DFT results

PBEsol run on Mn5Co6Zn (space group Cmmm, no. 65) (remark: doubtful) finished: D(E) averaged from about 0.4 eV below to about 0.4 eV above E_F = 0.847 states/eV per atom
LDA run on Sn2Ta2SSe7 (space group P3m1, no. 156), +1.6% biaxial strain in the (0001) plane finished: D(E) averaged from about 0.4 eV below to about 0.4 eV above E_F = 0.376 states/eV per atom
HSE06 run on Ta4ReWTiMn (space group Pmm2, no. 25) finished: D(E) averaged from about 0.4 eV below to about 0.4 eV above E_F = 0.526 states/eV per atom
r2SCAN+D3(BJ)-ATM run on YAl2B5N8 (space group P3m1, no. 156) finished: D(E) averaged from about 0.4 eV below to about 0.4 eV above E_F = 0.080 states/eV per atom
HSEsol run on InSb4Se7 (space group P-3m1) finished: D(E) averaged from about 0.4 eV below to about 0.4 eV above E_F = 0.220 states/eV per atom
PBEsol run on TiMo3Si8 (space group Pm), on the lattice of TiMo3Ge8 finished: D(E) averaged from about 0.4 eV below to about 0.4 eV above E_F = 0.413 states/eV per atom
vdW-DF-C09 run on ordered TiS0.8Se1.2 (space group Cm, no. 8), Cm order with 50% unlike pairs finished: D(E) averaged from about 0.4 eV below to about 0.4 eV above E_F = 0.322 states/eV per atom
r²SCAN run on Zr2Ti2Si3GeTe4 (space group Cc, no. 9) finished: D(E) averaged from about 0.4 eV below to about 0.4 eV above E_F = 0.222 states/eV per atom